Calculated properties

Compound & Symmetry & Theory & Density of states within about 0.4 eV of the Fermi energy [states/eV per atom] \\
\hline
ZrSi$_{2}$ & Fddd & DFT (r2SCAN) & 0.324 \\